Calculated properties

[LDA] (Ca, Ta)-codoped w-GaN with Ca on 16.7% and Ta on 8.33% of cation sites, stress-free, one quasi-random Ga36Ca8Ta4N48 cell (remark: the same calculation in r2SCAN+rVV10 missed its lab check): high-frequency relative permittivity ε_∞ perpendicular to c = 6.20, out-of-plane optical dielectric constant (parallel to c) = 6.32
[PBEsol] wurtzite ZnO with 8.33% Ca on the cation sublattice, (0001) film at +1% biaxial strain, one quasi-random Zn44Ca4O48 cell (remark: the same calculation in r2SCAN+rVV10 missed its lab check): high-frequency relative permittivity ε_∞ perpendicular to c = 4.88, out-of-plane optical dielectric constant (parallel to c) = 4.93
[LDA] (Ca, Ti)-codoped w-GaN with Ca on 4.17% and Ti on 4.17% of cation sites, stress-free, one quasi-random Ga44Ca2Ti2N48 cell (remark: the same calculation in r2SCAN+rVV10 missed its lab check): high-frequency relative permittivity ε_∞ perpendicular to c = 5.88, out-of-plane optical dielectric constant (parallel to c) = 6.07
[r2SCAN] (Zn, Ti)-codoped w-GaN with Zn on 8.33% and Ti on 8.33% of cation sites, (0001) film at +2% biaxial strain, one quasi-random Ga40Zn4Ti4N48 cell (remark: the same calculation in r2SCAN+rVV10 missed its lab check): high-frequency relative permittivity ε_∞ perpendicular to c = 5.90, out-of-plane optical dielectric constant (parallel to c) = 6.10